Simulation summary

formula & space group & system & method & remark & result & measured \\
\hline
CuMg(SO4)2 & P21/c & - & Boltzmann equation in r2SCAN+U & without scattering by spins & ratio of maximum to minimum directional lattice thermal conductivity at 300 K from the Boltzmann transport equation with r2SCAN+U 1.63; r2SCAN+U phonon thermal conductivity at 300 K in the direction of poorest heat conduction 2.80 W m⁻¹ K⁻¹; κ$_{l}$,avg (300 K, phonon BTE, r2SCAN+U) 3.96 W m⁻¹ K⁻¹ & - \\
Zn$_{2}$AlAsSe$_{2}$ & Cmc2$_{1}$, orthorhombic & - & r2SCAN+rVV10 & - & K$_{0}$ 69 GPa & - \\
copper zinc sulfide (Cu$_{2}$ZnS$_{3}$) & Cc, monoclinic & - & r²SCAN & - & ΔE$_{f}$ -0.47 eV per atom & - \\
Co$_{4}$PtGa$_{5}$ intermetallic & R$\bar{3}$m, rhombohedral & - & r²SCAN & - & volume per atom 13.2 Å^3/atom & - \\
B2CS & I-42d & - & derived from AMSET without the carriers' screening of phonons (r2SCAN's bands fitted to HSE06's, with spin-orbit coupling), and from the phonons' Boltzmann equation (r2SCAN) & - & ZT_max (p-type, T = 600 K, κ$_{ph}$ scaled from 300 K) 0.020 & - \\
ordered In$_{0.75}$Al$_{0.25}$N(102) & I$\bar{4}$2m, tetragonal & - & r2SCAN+rVV10 & - & ionization energy 5.43 eV & - \\
MgAgSb & I-4c2 & - & r2SCAN+rVV10 & - & density ρ 6.36 g/cm3; E$_{hull}$ (compound itself excluded from the hull) 18 meV/atom; atomization energy per atom 2.85 eV per atom & - \\
gallium phosphide & - & - & HSE06+D3 & - & calculated E$_{gap}$ 2.22 eV & band gap = 2.24 eV (sphalerite, 298 K) \\
potassium vanadium molybdenum oxide (KVMoO$_{6}$) & Cc, monoclinic & - & r²SCAN & - & volume per atom 14.8 Å^3/atom & - \\
Sc$_{2}$CO & R$\bar{3}$m, rhombohedral & temperature: 300, bands: hse06, doping: 19 & Boltzmann transport at a constant relaxation time (r2SCAN's bands fitted to HSE06's, with spin-orbit coupling) & - & Seebeck coefficient at 300 K and a hole concentration of 10¹⁹ cm⁻³ in the constant relaxation time approximation 311 uV/K; hole inertial (conductivity) effective mass at 300 K for p = 10¹⁹ cm⁻³ 0.68 m₀; p-type complexity factor N$_{v}$*K* at 300 K and p = 10¹⁹ cm⁻³ 2.1; peak thermoelectric power factor (PF) for holes at 300 K with a constant relaxation time of 10 fs 7.4 μW/(cm K²); (S²σ)_max for hole doping along the highest-PF axis (CRTA, τ = 10 fs, T = 300 K) 8.1 μW/(cm K²); p-type power factor anisotropy at 300 K (best-axis peak over worst-axis value at the same doping) 1.4 & - \\
InTaO3 & R-3 & element: O & HSE06, with a core hole and no reference & - & site-averaged oxygen 1s XPS binding energy by the HSE06 core-hole method 529.85 eV & - \\
Co$_{3}$PtAl$_{4}$ intermetallic & P4/mmm, tetragonal & - & r²SCAN & - & G 101 GPa; E 255 GPa & - \\
Cd$_{3}$Te$_{2}$S & P31m, trigonal & - & HSE06 & - & calculated E$_{gap}$ 1.20 eV & - \\
BaGe$_{2}$Te$_{5}$ & R32, rhombohedral & - & r2SCAN+rVV10 & - & density ρ 5.14 g/cm3; E$_{hull}$ (compound itself excluded from the hull) 73 meV/atom; atomization energy per atom 3.36 eV per atom & - \\
BaCaAu4 & P6/mmm & (10-13) surface & r²SCAN & - & electron work function 2.76 eV & - \\
vanadium oxide (V$_{3}$O$_{8}$) & Cmmm, orthorhombic & - & Meep, on r2SCAN & - & wire-grid polarisation extinction ratio for 365 nm light 25.0 dB; 365 nm transmittance as a wire-grid polarizer 66 % & - \\